Simulation summary

[r2SCAN+rVV10] BaCdSbP [P4/nmm]: computed VBM–CBM gap = 0.00 eV
[r2SCAN] Na5Mg2Sb6 [P4mm], no spin: density = 4.05 g/cm^3, E_coh = 2.28 eV per atom, density of states at the Fermi level = 0.281 per eV per atom
[a learned potential, Reuss's bound at 300 K, on a structure that the potential relaxed and DFT didn't] Li3FeO4 [Cmmm]: KR (300 K, MLIP) = 99.6 GPa
[r2SCAN] SrPb2Se3 [P-3m1]: electronic contribution to the dielectric constant = 9.42
[r2SCAN+rVV10] 1T-TaTe₂ [#164]: solar absorptance of a flat surface = 57 %, −ε′/ε″ (633 nm) = 0.00, optical reflectance for 633 nm light = 38 %
[r2SCAN] B₂Li₂O₁₀Si₃ [#152]: density = 2.64 g/cm^3, ΔE vs. competing phases = 44 meV per atom, E_coh = 6.18 eV per atom
[r2SCAN] AlLi₂Zn [#216]: magnetic moment per atom = 0.00 μB per atom
[r2SCAN+rVV10] Br₆HfTl₂ [#225]: magnetic moment per atom = 0.00 μB per atom